BaVO2(SeO3)F (Pbca) by r2SCAN shifted to the HSE06 gap => zero-frequency electronic refractive index 1.89, electronic contribution to the dielectric constant 3.59, refractive index at 589 nm 1.94, long-wavelength refractive-index anisotropy 0.160, optical anisotropy Δn (589 nm) 0.183, V_d 26
NiScTeO6 (P42nm) by r2SCAN+U shifted to the HSE06 gap => zero-frequency electronic refractive index 2.34, electronic contribution to the dielectric constant 5.48, refractive index at 589 nm 2.90, long-wavelength refractive-index anisotropy 0.350, optical anisotropy Δn (589 nm) 0.613, direct-transition absorption onset at α = 1 × 10⁴ cm⁻¹ 1.94 eV
As1 P1 Sr3 (P2_1/c, monoclinic) by r2SCAN+rVV10 shifted to the HSE06 gap => zero-frequency electronic refractive index 2.77, electronic contribution to the dielectric constant 7.68, refractive index at 589 nm 3.50, long-wavelength refractive-index anisotropy 0.039, optical anisotropy Δn (589 nm) 0.196, direct-transition absorption onset at α = 1 × 10⁴ cm⁻¹ 1.47 eV
Rb3Nb6SBr17 (C2/c) by r2SCAN+rVV10 shifted to the HSE06 gap => zero-frequency electronic refractive index 2.79, electronic contribution to the dielectric constant 7.79, refractive index at 589 nm 2.78, long-wavelength refractive-index anisotropy 0.373, optical anisotropy Δn (589 nm) 0.564, direct-transition absorption onset at α = 1 × 10⁴ cm⁻¹ 0.85 eV
Cs3 La1 Tb2 Te6 (C2/m, monoclinic) by r2SCAN+rVV10 shifted to the HSE06 gap => zero-frequency electronic refractive index 2.45, electronic contribution to the dielectric constant 6.01, refractive index at 589 nm 2.74, long-wavelength refractive-index anisotropy 0.114, optical anisotropy Δn (589 nm) 0.211, direct-transition absorption onset at α = 1 × 10⁴ cm⁻¹ 2.71 eV
P2 Pd1 (C2/c, monoclinic) by r2SCAN shifted to the HSE06 gap => zero-frequency electronic refractive index 4.03, electronic contribution to the dielectric constant 16.2, refractive index at 589 nm 4.24, long-wavelength refractive-index anisotropy 0.227, optical anisotropy Δn (589 nm) 1.406, direct-transition absorption onset at α = 1 × 10⁴ cm⁻¹ 1.39 eV
HoTm5N6 (C2/m) by r2SCAN shifted to the HSE06 gap => zero-frequency electronic refractive index 2.93, electronic contribution to the dielectric constant 8.56, refractive index at 589 nm 3.05, long-wavelength refractive-index anisotropy 0.000, optical anisotropy Δn (589 nm) 0.007, direct-transition absorption onset at α = 1 × 10⁴ cm⁻¹ 1.53 eV
Ag1 Ba2 S5 U1 (Cmc2_1, orthorhombic) by r2SCAN+rVV10 shifted to the HSE06 gap => zero-frequency electronic refractive index 2.50, electronic contribution to the dielectric constant 6.23, refractive index at 589 nm 2.78, long-wavelength refractive-index anisotropy 0.248, optical anisotropy Δn (589 nm) 0.373, direct-transition absorption onset at α = 1 × 10⁴ cm⁻¹ 1.54 eV
1T-PtS2 by r2SCAN+rVV10 shifted to the HSE06 gap => zero-frequency electronic refractive index 3.74, electronic contribution to the dielectric constant 14.0, refractive index at 589 nm 5.45, long-wavelength refractive-index anisotropy 0.570, optical anisotropy Δn (589 nm) 1.175, direct-transition absorption onset at α = 1 × 10⁴ cm⁻¹ 1.63 eV
Bi2 Ca2 S1 Sr2 (I4/mmm, tetragonal) by r2SCAN+rVV10 shifted to the HSE06 gap => zero-frequency electronic refractive index 3.09, electronic contribution to the dielectric constant 9.56, refractive index at 589 nm 3.77, long-wavelength refractive-index anisotropy 0.140, optical anisotropy Δn (589 nm) 0.069, direct-transition absorption onset at α = 1 × 10⁴ cm⁻¹ 1.37 eV
C1 Ca1 Cl2 N2 Yb1 (Cm, monoclinic) by r2SCAN shifted to the HSE06 gap => zero-frequency electronic refractive index 1.88, electronic contribution to the dielectric constant 3.53, refractive index at 589 nm 1.95, long-wavelength refractive-index anisotropy 0.241, optical anisotropy Δn (589 nm) 0.261, V_d 15
C32H28Cl2CuN4O2 (P-1, triclinic) by r2SCAN+rVV10 shifted to the HSE06 gap => zero-frequency electronic refractive index 1.84, electronic contribution to the dielectric constant 3.38, refractive index at 589 nm 1.91, long-wavelength refractive-index anisotropy 0.247, optical anisotropy Δn (589 nm) 0.302, direct-transition absorption onset at α = 1 × 10⁴ cm⁻¹ 2.93 eV